Computed values

plasma-free ALD of iridium on (111)-oriented iridium from successive doses of [(η⁵-C5H4Et)Ir(CO)2], O2 and CH3OH, doses: 10 Pa for 2 s then 100 Pa for 10 s then 100 Pa for 10 s, with 5 s purges | a mean-field microkinetic model on optB88-vdW//rev-vdW-DF2 (worse than guessing on published processes) (remark: this model missed its lab check; the precursor already loosens a ligand as it lands; the model has no sink for the precursor's carbon, so any that stays limits growth; unlimited, CVD-like growth from an endless supply of gas, with solid C favoured; the outcome rests on a by-product's vapour pressure, which is very unsure) | net Ir GPC at 400 °C: 150 atoms/nm²